{"compound": "dipolar dissociation (DD) channel e⁻ + B(OH)3 → [OH]⁻ + [B(OH)2]⁺ + e⁻ (gas phase)", "method": "B2GP-PLYP-D3(BJ)//ωB97X-D3(BJ)", "remark": "not checked against measurements", "thermodynamic threshold (T = 0 K) [eV]": 11.24}
{"compound": "Br-atom loss on electron ionization of gaseous MnBr(CO) (products: Mn(CO)⁺ + Br + 2 e⁻)", "method": "B2GP-PLYP-D3(BJ)//ωB97X-D3(BJ)", "remark": "not checked against measurements; spin-contaminated", "thermodynamic threshold (T = 0 K) [eV]": 9.97}